Relaxed structures from a DFT study of the ligand transfer O* + POCl3 → O-POCl2* + Cl*, which hands Cl to a top Mg atom (originally bonded to 5 O) on bare MgO(100)

They can include metastable forms and reference structures, such as a clean host or a free molecule. Learned potentials proposed many of the starting structures, and made any amorphous part.

A slab (Cl3Mg48O49P), relaxed in r2SCAN+rVV10 with the first 32 atoms held:
101
Lattice="11.8655 0 0 0 11.8655 0 0 0 22.5" pbc="T T F"
O 1.464 1.476 6
O 4.431 1.476 6
O 7.397 1.476 6
O 10.364 1.476 6
Mg 2.948 2.96 6.04
Mg 5.915 2.96 6.04
Mg 8.881 2.96 6.04
Mg 11.847 2.96 6.04
O 1.464 4.442 6
O 4.431 4.442 6
O 7.397 4.442 6
O 10.364 4.442 6
Mg 2.948 5.926 6.04
Mg 5.915 5.926 6.04
Mg 8.881 5.926 6.04
Mg 11.847 5.926 6.04
O 1.464 7.408 6
O 4.431 7.408 6
O 7.397 7.408 6
O 10.364 7.408 6
Mg 2.948 8.892 6.04
Mg 5.915 8.892 6.04
Mg 8.881 8.892 6.04
Mg 11.847 8.892 6.04
O 1.464 10.375 6
O 4.431 10.375 6
O 7.397 10.375 6
O 10.364 10.375 6
Mg 2.948 11.859 6.04
Mg 5.915 11.859 6.04
Mg 8.881 11.859 6.04
Mg 11.847 11.859 6.04
Mg 4.42 1.466 8.005
Mg 7.397 1.474 8.147
Mg 10.369 1.476 8.114
O 8.876 2.963 8.116
O 11.851 2.957 8.115
Mg 4.429 4.442 8.146
Mg 10.366 4.444 8.119
Mg 1.455 4.45 8.117
Mg 7.408 4.453 8.121
O 2.95 5.925 8.113
O 5.918 5.921 8.116
O 8.88 5.925 8.115
O 11.839 5.931 8.105
Mg 1.459 7.41 8.116
Mg 4.43 7.414 8.113
Mg 7.399 7.411 8.119
Mg 10.363 7.408 8.11
O 2.942 8.894 8.116
O 5.913 8.896 8.115
O 8.886 8.884 8.105
O 11.844 8.889 8.113
Mg 1.464 10.374 8.129
Mg 7.405 10.365 8.116
Mg 10.366 10.37 8.116
O 8.879 11.86 8.114
O 11.849 11.853 8.115
O 2.974 0.019 8.162
O 5.887 0.029 8.176
Mg 1.48 1.465 8.155
O 2.984 2.932 8.175
O 5.884 2.929 8.174
Mg 4.42 10.392 8.156
O 1.484 1.457 10.205
O 7.404 1.489 10.222
O 10.37 1.475 10.227
Mg 8.907 2.957 10.204
Mg 11.841 2.958 10.208
O 4.443 4.45 10.222
O 10.362 4.44 10.231
O 1.423 4.488 10.181
O 7.422 4.467 10.241
Mg 2.942 5.947 10.202
Mg 8.887 5.932 10.203
Mg 11.839 5.932 10.193
Mg 5.913 5.952 10.203
O 1.463 7.407 10.227
O 4.43 7.415 10.227
O 7.396 7.407 10.231
O 10.361 7.406 10.23
Mg 2.943 8.87 10.199
Mg 5.914 8.886 10.208
Mg 8.887 8.883 10.193
Mg 11.835 8.879 10.203
O 1.416 10.327 10.237
O 7.443 10.333 10.183
O 4.412 10.394 10.204
O 10.362 10.373 10.227
Mg 8.902 11.852 10.2
Mg 11.825 11.854 10.199
Mg 2.833 3.088 10.323
Mg 6.015 3.06 10.27
Mg 6.044 11.744 10.321
Mg 2.8 11.711 10.456
O 4.602 1.65 11.033
P 4.216 1.263 12.503
O 3.164 0.212 12.555
Cl 2.661 2.976 12.762
Cl 5.928 11.574 12.762
Cl 5.254 2.302 13.936

A slab (Cl3Mg48O49P), relaxed in r2SCAN+rVV10 with the first 32 atoms held:
101
Lattice="11.8655 0 0 0 11.8655 0 0 0 22.5" pbc="T T F"
O 1.464 1.476 6
O 4.431 1.476 6
O 7.397 1.476 6
O 10.364 1.476 6
Mg 2.948 2.96 6.04
Mg 5.915 2.96 6.04
Mg 8.881 2.96 6.04
Mg 11.847 2.96 6.04
O 1.464 4.442 6
O 4.431 4.442 6
O 7.397 4.442 6
O 10.364 4.442 6
Mg 2.948 5.926 6.04
Mg 5.915 5.926 6.04
Mg 8.881 5.926 6.04
Mg 11.847 5.926 6.04
O 1.464 7.408 6
O 4.431 7.408 6
O 7.397 7.408 6
O 10.364 7.408 6
Mg 2.948 8.892 6.04
Mg 5.915 8.892 6.04
Mg 8.881 8.892 6.04
Mg 11.847 8.892 6.04
O 1.464 10.375 6
O 4.431 10.375 6
O 7.397 10.375 6
O 10.364 10.375 6
Mg 2.948 11.859 6.04
Mg 5.915 11.859 6.04
Mg 8.881 11.859 6.04
Mg 11.847 11.859 6.04
Mg 7.383 4.437 7.999
O 8.879 0.004 8.127
Mg 1.487 1.485 8.136
Mg 4.42 1.486 8.117
Mg 10.38 1.461 8.116
O 2.945 2.961 8.115
O 11.834 2.957 8.125
Mg 1.484 4.425 8.131
Mg 4.427 4.414 8.147
Mg 10.363 4.445 8.148
O 2.947 5.934 8.111
O 5.949 5.909 8.149
O 11.84 5.923 8.126
Mg 1.468 7.41 8.116
Mg 4.414 7.42 8.107
Mg 7.403 7.403 8.143
Mg 10.38 7.42 8.119
O 2.945 8.893 8.108
O 5.917 8.883 8.117
O 8.882 8.887 8.122
O 11.851 8.897 8.109
Mg 1.468 10.38 8.109
Mg 4.425 10.382 8.115
Mg 7.396 10.378 8.111
Mg 10.371 10.379 8.12
O 2.936 11.843 8.1
O 5.929 11.85 8.107
O 11.845 11.858 8.117
Mg 7.368 1.49 8.159
O 5.95 2.992 8.152
O 8.848 2.986 8.172
O 8.855 5.896 8.184
O 4.412 1.385 10.11
O 10.384 1.447 10.24
O 1.456 1.468 10.243
Mg 8.976 2.837 10.227
Mg 0.013 2.952 10.209
O 1.456 4.445 10.248
O 10.324 4.421 10.235
O 4.458 4.5 10.166
Mg 0.022 5.93 10.209
Mg 2.932 5.917 10.197
Mg 5.779 6.034 10.21
O 1.472 7.411 10.229
O 4.402 7.447 10.222
O 7.389 7.373 10.233
O 10.419 7.46 10.216
Mg 0.002 8.907 10.198
Mg 2.942 8.901 10.196
Mg 5.906 8.912 10.197
Mg 8.889 8.92 10.202
O 1.466 10.372 10.228
O 4.432 10.359 10.224
O 7.399 10.371 10.232
O 10.364 10.38 10.235
Mg 5.894 11.839 10.191
Mg 8.879 11.836 10.209
Mg 2.947 11.855 10.199
Mg 11.863 11.853 10.207
O 7.396 1.506 10.278
Mg 9.045 6.075 10.337
Mg 2.959 2.94 10.422
Mg 5.705 2.836 10.504
O 7.279 4.376 10.998
P 7.643 4.871 12.418
O 8.807 5.778 12.424
Cl 4.279 2.804 12.686
Cl 6.018 5.779 13.16
Cl 7.925 3.258 13.555

A slab (Cl3Mg48O49P), relaxed in r2SCAN+rVV10 with the first 32 atoms held:
101
Lattice="11.8655 0 0 0 11.8655 0 0 0 22.5" pbc="T T F"
O 1.464 1.476 6
O 4.431 1.476 6
O 7.397 1.476 6
O 10.364 1.476 6
Mg 2.948 2.96 6.04
Mg 5.915 2.96 6.04
Mg 8.881 2.96 6.04
Mg 11.847 2.96 6.04
O 1.464 4.442 6
O 4.431 4.442 6
O 7.397 4.442 6
O 10.364 4.442 6
Mg 2.948 5.926 6.04
Mg 5.915 5.926 6.04
Mg 8.881 5.926 6.04
Mg 11.847 5.926 6.04
O 1.464 7.408 6
O 4.431 7.408 6
O 7.397 7.408 6
O 10.364 7.408 6
Mg 2.948 8.892 6.04
Mg 5.915 8.892 6.04
Mg 8.881 8.892 6.04
Mg 11.847 8.892 6.04
O 1.464 10.375 6
O 4.431 10.375 6
O 7.397 10.375 6
O 10.364 10.375 6
Mg 2.948 11.859 6.04
Mg 5.915 11.859 6.04
Mg 8.881 11.859 6.04
Mg 11.847 11.859 6.04
Mg 7.383 4.433 8.001
O 8.88 0.003 8.125
Mg 1.478 1.476 8.126
Mg 4.433 1.484 8.117
Mg 10.376 1.462 8.116
O 2.944 2.964 8.119
O 5.948 2.991 8.138
O 11.836 2.957 8.12
Mg 1.476 4.433 8.121
Mg 10.362 4.445 8.146
O 2.952 5.929 8.116
O 11.843 5.924 8.122
Mg 1.469 7.411 8.118
Mg 4.417 7.419 8.112
Mg 7.401 7.404 8.145
Mg 10.381 7.423 8.116
O 2.946 8.891 8.111
O 5.914 8.883 8.117
O 8.881 8.888 8.121
O 11.853 8.898 8.107
Mg 1.468 10.379 8.109
Mg 4.426 10.382 8.117
Mg 7.394 10.38 8.114
Mg 10.368 10.379 8.12
O 2.935 11.844 8.098
O 5.924 11.852 8.113
O 11.845 11.858 8.115
Mg 7.367 1.492 8.162
O 8.85 2.987 8.171
Mg 4.441 4.414 8.157
O 5.945 5.902 8.162
O 8.854 5.897 8.181
O 4.388 1.405 10.114
O 10.386 1.449 10.239
O 1.456 1.473 10.233
Mg 8.975 2.841 10.235
Mg 0.008 2.954 10.205
O 1.461 4.442 10.238
O 10.335 4.424 10.229
O 4.449 4.472 10.21
Mg 0.017 5.931 10.206
Mg 2.93 5.919 10.202
Mg 5.786 6.024 10.233
O 1.472 7.409 10.23
O 4.403 7.439 10.23
O 7.385 7.379 10.228
O 10.421 7.464 10.204
Mg 0 8.908 10.196
Mg 2.942 8.901 10.199
Mg 5.908 8.912 10.199
Mg 8.887 8.922 10.203
O 1.464 10.374 10.228
O 4.43 10.361 10.226
O 7.397 10.372 10.232
O 10.363 10.382 10.233
Mg 5.89 11.846 10.211
Mg 8.876 11.839 10.209
Mg 2.945 11.853 10.197
Mg 11.859 11.853 10.204
O 7.404 1.501 10.264
Mg 2.955 2.937 10.283
Mg 9.045 6.081 10.321
Mg 5.732 2.809 10.589
O 7.339 4.396 11.008
P 7.74 4.884 12.425
O 8.849 5.857 12.395
Cl 4.906 2.566 12.838
Cl 6.111 5.708 13.246
Cl 8.212 3.285 13.512

A slab (Cl3Mg48O49P), relaxed in r2SCAN+rVV10 with the first 32 atoms held:
101
Lattice="11.8655 0 0 0 11.8655 0 0 0 22.5" pbc="T T F"
O 1.464 1.476 6
O 4.431 1.476 6
O 7.397 1.476 6
O 10.364 1.476 6
Mg 2.948 2.96 6.04
Mg 5.915 2.96 6.04
Mg 8.881 2.96 6.04
Mg 11.847 2.96 6.04
O 1.464 4.442 6
O 4.431 4.442 6
O 7.397 4.442 6
O 10.364 4.442 6
Mg 2.948 5.926 6.04
Mg 5.915 5.926 6.04
Mg 8.881 5.926 6.04
Mg 11.847 5.926 6.04
O 1.464 7.408 6
O 4.431 7.408 6
O 7.397 7.408 6
O 10.364 7.408 6
Mg 2.948 8.892 6.04
Mg 5.915 8.892 6.04
Mg 8.881 8.892 6.04
Mg 11.847 8.892 6.04
O 1.464 10.375 6
O 4.431 10.375 6
O 7.397 10.375 6
O 10.364 10.375 6
Mg 2.948 11.859 6.04
Mg 5.915 11.859 6.04
Mg 8.881 11.859 6.04
Mg 11.847 11.859 6.04
Mg 1.462 1.484 7.997
Mg 7.381 1.497 8.131
Mg 10.357 1.485 8.148
O 5.906 2.96 8.104
O 8.895 2.959 8.119
Mg 1.465 4.436 8.148
Mg 4.471 4.447 8.126
Mg 7.381 4.432 8.134
Mg 10.343 4.453 8.122
O 2.944 5.923 8.115
O 5.916 5.939 8.109
O 8.883 5.937 8.104
O 11.85 5.92 8.122
Mg 1.468 7.401 8.113
Mg 4.441 7.402 8.121
Mg 7.395 7.404 8.115
Mg 10.354 7.404 8.118
O 2.947 8.898 8.12
O 5.914 8.894 8.114
O 8.879 8.892 8.113
O 11.848 8.897 8.118
Mg 1.467 10.367 8.13
Mg 4.45 10.365 8.116
Mg 7.394 10.378 8.122
Mg 10.343 10.36 8.11
O 5.904 11.851 8.12
O 8.894 11.851 8.114
O 0.014 0.016 8.163
O 2.909 0.015 8.159
Mg 4.456 1.493 8.15
O 0.009 2.93 8.179
O 2.916 2.926 8.16
Mg 5.938 0.016 10.225
O 4.371 1.45 10.212
O 7.419 1.458 10.192
O 10.4 1.455 10.233
Mg 8.827 2.971 10.228
Mg 3.107 3.073 10.225
O 1.482 4.4 10.233
O 4.447 4.498 10.195
O 7.417 4.47 10.188
O 10.323 4.494 10.217
Mg 2.964 5.94 10.201
Mg 5.93 5.919 10.223
Mg 8.861 5.935 10.201
Mg 11.839 5.947 10.205
O 1.464 7.404 10.234
O 4.43 7.417 10.23
O 7.397 7.419 10.23
O 10.366 7.415 10.23
Mg 2.957 8.863 10.201
Mg 5.924 8.885 10.205
Mg 8.866 8.883 10.202
Mg 11.84 8.861 10.197
O 4.449 10.347 10.238
O 10.341 10.341 10.232
O 1.463 10.387 10.237
O 7.396 10.374 10.232
Mg 11.737 11.737 10.218
Mg 3.052 11.752 10.221
Mg 8.852 11.862 10.202
Mg 11.69 3.105 10.338
Mg 5.962 2.979 10.504
O 1.501 1.334 10.883
P 1.196 1.761 12.347
O 0.155 2.801 12.421
Cl 6.001 2.974 12.885
Cl 2.956 2.288 13.116
Cl 0.644 0.074 13.304

A slab (Cl3Mg48O49P), relaxed in r2SCAN+rVV10 with the first 32 atoms held:
101
Lattice="11.8655 0 0 0 11.8655 0 0 0 22.5" pbc="T T F"
O 1.464 1.476 6
O 4.431 1.476 6
O 7.397 1.476 6
O 10.364 1.476 6
Mg 2.948 2.96 6.04
Mg 5.915 2.96 6.04
Mg 8.881 2.96 6.04
Mg 11.847 2.96 6.04
O 1.464 4.442 6
O 4.431 4.442 6
O 7.397 4.442 6
O 10.364 4.442 6
Mg 2.948 5.926 6.04
Mg 5.915 5.926 6.04
Mg 8.881 5.926 6.04
Mg 11.847 5.926 6.04
O 1.464 7.408 6
O 4.431 7.408 6
O 7.397 7.408 6
O 10.364 7.408 6
Mg 2.948 8.892 6.04
Mg 5.915 8.892 6.04
Mg 8.881 8.892 6.04
Mg 11.847 8.892 6.04
O 1.464 10.375 6
O 4.431 10.375 6
O 7.397 10.375 6
O 10.364 10.375 6
Mg 2.948 11.859 6.04
Mg 5.915 11.859 6.04
Mg 8.881 11.859 6.04
Mg 11.847 11.859 6.04
Mg 4.446 1.482 7.999
O 5.88 0.01 8.15
Mg 1.466 1.474 8.148
Mg 7.402 1.505 8.147
Mg 10.345 1.494 8.131
O 8.884 2.958 8.115
O 11.86 2.961 8.125
Mg 7.408 4.433 8.118
Mg 10.342 4.434 8.136
Mg 1.448 4.458 8.115
O 2.95 5.914 8.128
O 5.899 5.934 8.107
O 8.893 5.941 8.1
O 11.849 5.926 8.117
Mg 1.458 7.405 8.121
Mg 4.433 7.406 8.111
Mg 7.403 7.402 8.115
Mg 10.361 7.404 8.109
O 2.946 8.897 8.122
O 5.911 8.9 8.117
O 8.883 8.891 8.108
O 11.843 8.887 8.109
Mg 1.448 10.364 8.119
Mg 4.426 10.381 8.143
Mg 7.415 10.364 8.107
Mg 10.361 10.374 8.116
O 8.882 11.85 8.111
O 11.854 11.861 8.125
O 2.974 0.023 8.184
O 2.98 2.933 8.172
O 5.878 2.927 8.151
Mg 4.461 4.428 8.159
O 7.417 4.534 10.11
Mg 8.897 0.001 10.198
O 7.372 1.419 10.166
O 1.505 1.497 10.235
O 10.373 1.473 10.247
Mg 11.815 2.967 10.209
Mg 2.852 3.082 10.227
O 1.445 4.472 10.24
O 10.372 4.45 10.243
Mg 2.949 5.948 10.209
Mg 5.935 5.945 10.191
Mg 8.881 5.929 10.199
Mg 11.831 5.931 10.207
O 1.465 7.404 10.235
O 4.43 7.413 10.233
O 7.397 7.425 10.224
O 10.363 7.412 10.228
Mg 2.94 8.863 10.203
Mg 5.923 8.871 10.197
Mg 8.886 8.882 10.196
Mg 11.827 8.877 10.198
O 1.41 10.324 10.215
O 7.426 10.337 10.222
O 4.44 10.409 10.233
O 10.357 10.373 10.229
Mg 6.049 11.751 10.21
Mg 11.808 11.854 10.209
O 4.432 4.411 10.279
Mg 2.784 11.709 10.336
Mg 8.869 2.979 10.418
Mg 6.125 3.082 10.509
O 4.552 1.537 11
O 3.02 0.138 12.423
P 4.184 1.044 12.42
Cl 7.538 3.114 12.688
Cl 5.807 0.137 13.167
Cl 3.898 2.659 13.552

A slab (Cl3Mg48O49P), relaxed in r2SCAN+rVV10 with the first 32 atoms held:
101
Lattice="11.8655 0 0 0 11.8655 0 0 0 22.5" pbc="T T F"
O 1.464 1.476 6
O 4.431 1.476 6
O 7.397 1.476 6
O 10.364 1.476 6
Mg 2.948 2.96 6.04
Mg 5.915 2.96 6.04
Mg 8.881 2.96 6.04
Mg 11.847 2.96 6.04
O 1.464 4.442 6
O 4.431 4.442 6
O 7.397 4.442 6
O 10.364 4.442 6
Mg 2.948 5.926 6.04
Mg 5.915 5.926 6.04
Mg 8.881 5.926 6.04
Mg 11.847 5.926 6.04
O 1.464 7.408 6
O 4.431 7.408 6
O 7.397 7.408 6
O 10.364 7.408 6
Mg 2.948 8.892 6.04
Mg 5.915 8.892 6.04
Mg 8.881 8.892 6.04
Mg 11.847 8.892 6.04
O 1.464 10.375 6
O 4.431 10.375 6
O 7.397 10.375 6
O 10.364 10.375 6
Mg 2.948 11.859 6.04
Mg 5.915 11.859 6.04
Mg 8.881 11.859 6.04
Mg 11.847 11.859 6.04
Mg 7.385 1.488 8.002
Mg 1.472 1.482 8.117
Mg 10.361 1.474 8.145
O 5.947 2.926 8.136
O 2.943 2.952 8.117
O 11.837 2.96 8.118
Mg 1.473 4.446 8.12
Mg 4.437 4.437 8.117
Mg 10.374 4.456 8.115
O 2.935 5.939 8.098
O 5.921 5.931 8.117
O 8.881 5.918 8.121
O 11.845 5.927 8.113
Mg 1.468 7.406 8.11
Mg 4.428 7.4 8.12
Mg 7.392 7.401 8.117
Mg 10.367 7.404 8.119
O 2.947 8.894 8.113
O 5.913 8.901 8.118
O 8.88 8.896 8.12
O 11.854 8.885 8.107
Mg 1.469 10.372 8.119
Mg 4.418 10.365 8.115
Mg 7.4 10.379 8.146
Mg 10.38 10.359 8.115
O 2.956 11.858 8.121
O 11.844 11.859 8.12
O 5.944 0.021 8.169
O 8.853 0.021 8.18
Mg 4.446 1.506 8.161
O 8.853 2.93 8.169
Mg 7.368 4.428 8.161
O 4.375 4.499 10.119
Mg 2.93 -0.001 10.206
O 1.462 1.477 10.234
O 4.453 1.46 10.241
O 10.337 1.492 10.227
Mg 0.004 2.965 10.202
Mg 2.943 2.983 10.235
Mg 8.975 3.08 10.238
O 1.453 4.445 10.228
O 7.413 4.422 10.241
O 10.389 4.469 10.235
Mg 2.943 5.931 10.197
Mg 5.891 5.931 10.236
Mg 8.874 5.944 10.206
Mg 11.857 5.931 10.202
O 1.464 7.41 10.228
O 4.429 7.42 10.228
O 7.397 7.412 10.233
O 10.363 7.401 10.231
Mg 2.943 8.882 10.202
Mg 5.909 8.868 10.202
Mg 8.886 8.859 10.204
Mg 11.864 8.875 10.196
O 4.404 10.35 10.235
O 10.421 10.318 10.2
O 1.472 10.376 10.231
O 7.381 10.402 10.227
Mg 5.793 11.763 10.238
Mg 0.014 11.853 10.205
Mg 9.041 11.698 10.316
Mg 5.749 3.126 10.603
O 7.362 1.517 11.006
O 8.849 0.025 12.386
P 7.805 1.068 12.425
Cl 5.254 3.622 12.884
Cl 6.184 0.402 13.379
Cl 8.469 2.685 13.387
